Computed values

According to LDA (VWN), trigonal Zr2HfN3 in P-3m1, #164 has a N(E) within ~0.2 eV of EF of 0.304 states/eV per atom.
At the r²SCAN level, hexagonal RhHfGe in P-62m, #189 (biaxial ε∥ = +2.25%, (0001) plane) shows a N(E) within ~0.2 eV of EF of 0.692 states/eV per atom and an average of the two in-plane principal stresses (tension taken as positive) of 4.388 GPa.
According to optB88-vdW, CaF2-type NiSi2 has a N(E) within ~0.2 eV of EF of 0.303 states/eV per atom and a Fermi velocity averaged over the Fermi surface of 7.118 10⁵ m/s.
At the PW91 level, ScLi2 in I4/mmm shows a N(E) within ~0.2 eV of EF of 0.934 states/eV per atom and a Fermi velocity averaged over the Fermi surface of 2.626 10⁵ m/s.
According to r²SCAN, trigonal CuMnTe2 in P-3m1, #164 (at the lattice parameters of MnFeTe2) has a N(E) within ~0.2 eV of EF of 0.331 states/eV per atom, a Fermi velocity averaged over the Fermi surface of 6.586 10⁵ m/s, a spin polarisation of the electronic states near the Fermi level of 40.13 % and a maximum atom-resolved spin moment of 3.931 μB.
At the WC level, tetragonal NiRuGe2 in P4/mmm, #123 (biaxial ε∥ = +3%, (001) plane) shows a N(E) within ~0.2 eV of EF of 0.618 states/eV per atom, a strain-induced change in total energy of 15.21 meV per atom and an average of the two in-plane principal stresses (tension taken as positive) of 6.253 GPa.
According to GGA-PBEsol, tetragonal Pb2Zn2Ca in P4/nmm, #129 has a N(E) within ~0.2 eV of EF of 0.285 states/eV per atom.
At the DFT-LDA level, monoclinic CrVTi4C4 in C2/m, #12 (-3.6% (001) biaxial strain, out-of-plane dimension fixed) shows a N(E) within ~0.2 eV of EF of 0.442 states/eV per atom, a strain-induced change in total energy of 49.28 meV per atom and an average of the two in-plane principal stresses (tension taken as positive) of -22.56 GPa.
At the r²SCAN level, tetragonal SiAl7 in P4/mmm, #123 shows a N(E) within ~0.2 eV of EF of 0.378 states/eV per atom.
At the PW91 level, CsCl-type RuSi in Pm-3m (at 12 GPa) shows a N(E) within ~0.2 eV of EF of 0.111 states/eV per atom.
According to GGA-PBE, hexagonal CoTe in P63/mmc, #194 (2 GPa) has a N(E) within ~0.2 eV of EF of 0.808 states/eV per atom and a Fermi velocity averaged over the Fermi surface of 3.562 10⁵ m/s.
At the MS2 level, tetragonal AlRuLa2O6 in I4/m, #87 shows a N(E) within ~0.2 eV of EF of 0.340 states/eV per atom, a spin polarisation of the electronic states near the Fermi level of -95.89 % and a maximum atom-resolved spin moment of 0.733 μB.
At the DFT-LDA level, cubic ZnCuPt2 in Fm-3m, #225 (remark: doubtful) shows a N(E) within ~0.2 eV of EF of 0.166 states/eV per atom.
According to GGA-PBE, TaSiC2 in P63mc has a N(E) within ~0.2 eV of EF of 0.359 states/eV per atom.
At the vdW-DF-C09 level, orthorhombic In3GaSbBi3 in Pmm2, #25 (remark: doubtful) shows a N(E) within ~0.2 eV of EF of 0.312 states/eV per atom.
At the WC level, PtCuSn2 in P-3m1 (+2% biaxial strain in the (0001) plane) shows a N(E) within ~0.2 eV of EF of 0.417 states/eV per atom, a Fermi velocity averaged over the Fermi surface of 8.654 10⁵ m/s, a strain-induced change in total energy of 8.152 meV per atom and an average of the two in-plane principal stresses (tension taken as positive) of 3.136 GPa.
According to GGA-PBE, tetragonal Ni2CaSi2 in I4/mmm, #139 has a N(E) within ~0.2 eV of EF of 0.598 states/eV per atom.
According to GGA-PBE, tetragonal AlNi2Sb in P4mm, #99 (biaxial ε∥ = -1.5%, (100) plane) has a N(E) within ~0.2 eV of EF of 0.414 states/eV per atom, a Fermi velocity averaged over the Fermi surface of 4.870 10⁵ m/s and an average of the two in-plane principal stresses (tension taken as positive) of -1.693 GPa.
According to DFT-LDA, rhombohedral Mo2PTe2 in R-3m, #166 has a N(E) within ~0.2 eV of EF of 1.079 states/eV per atom and a maximum atom-resolved spin moment of 0.000 μB.
According to WC, orthorhombic ordered W0.5Mo0.5N in Pmc21, #26 (-2.4% (010) biaxial strain, out-of-plane dimension fixed) has a N(E) within ~0.2 eV of EF of 0.396 states/eV per atom, a strain-induced change in total energy of 36.69 meV per atom and an average of the two in-plane principal stresses (tension taken as positive) of -25.82 GPa.
At the LAK level, Be2Ir4GaAl in R-3m (-0.8% biaxial strain in the (0001) plane) shows a N(E) within ~0.2 eV of EF of 0.217 states/eV per atom.
At the WC level, orthorhombic CuInO in Cmme, #67 (15 GPa) shows a N(E) within ~0.2 eV of EF of 0.198 states/eV per atom.
At the r²SCAN level, BaTi2SnS6 in P4/mmm (at 2 GPa) (remark: doubtful) shows a N(E) within ~0.2 eV of EF of 0.188 states/eV per atom.
At the GGA-PBE level, hexagonal CoSe in P63/mmc, #194 (at the lattice parameters of TiSe) shows a N(E) within ~0.2 eV of EF of 1.657 states/eV per atom, a Fermi velocity averaged over the Fermi surface of 1.631 10⁵ m/s, a spin polarisation of the electronic states near the Fermi level of -44.38 % and a maximum atom-resolved spin moment of 1.078 μB.
According to GGA-PBE, rhombohedral MgGePBi in R3m, #160 has a N(E) within ~0.2 eV of EF of 0.373 states/eV per atom and a Fermi velocity averaged over the Fermi surface of 7.176 10⁵ m/s.
At the DFT-LDA level, 1T-PtSe2 (2 GPa) shows a N(E) within ~0.2 eV of EF of 0.250 states/eV per atom.
At the MS2 level, Pt shows a N(E) within ~0.2 eV of EF of 1.700 states/eV per atom and a Fermi velocity averaged over the Fermi surface of 4.485 10⁵ m/s.
According to GGA-PBEsol, orthorhombic Ni2PtFe in Pmma, #51 (uniaxial [100] strain of -2.4%) has a N(E) within ~0.2 eV of EF of 0.808 states/eV per atom, a spin polarisation of the electronic states near the Fermi level of -57.35 %, a maximum atom-resolved spin moment of 2.942 μB, a strain-induced change in total energy of 6.946 meV per atom and a uniaxial stress σ (positive in tension) of -8.165 GPa.
At the DFT-LDA level, tetragonal CuNiRh in I4mm, #107 (+2% (001) biaxial strain, out-of-plane dimension fixed) shows a N(E) within ~0.2 eV of EF of 1.588 states/eV per atom, a Fermi velocity averaged over the Fermi surface of 2.280 10⁵ m/s, a spin polarisation of the electronic states near the Fermi level of -24.60 % and a maximum atom-resolved spin moment of 0.521 μB.
At the GGA-PBEsol level, NbOS in Cmmm (at 8 GPa) shows a N(E) within ~0.2 eV of EF of 0.506 states/eV per atom.
According to GGA-PBE, infinite-layer CuCaO2 (at the lattice parameters of CaFeO2) has a N(E) within ~0.2 eV of EF of 0.168 states/eV per atom and a Fermi velocity averaged over the Fermi surface of 6.891 10⁵ m/s.
According to r²SCAN, double perovskite MoTiSr2O6 in Fm-3m, #225 has a N(E) within ~0.2 eV of EF of 0.331 states/eV per atom.